Calculated properties

GaN (I-4m2), C substituting for N, under -2.4% of biaxial strain in the (001) plane, 1 in 16; PBEsol; lattice parameter a 3.103 Å; unit cell dimension c 4.641 Å; mean dopant–neighbour distance over the 4 closest atoms 1.940 Å; relative change in mean atomic volume 0.599 %
Ag<sub>3</sub>Cu<sub>3</sub>Sn<sub>2</sub> (Pm); PBEsol; lattice parameter a 4.840 Å; b 4.439 Å; unit cell dimension c 6.000 Å; lattice angle β of the conventional cell 91.23 degrees